Computed values

RuAgF6 in P-31c was studied in SevenNet-0 (machine-learned potential), where its bulk modulus B equals 10 GPa.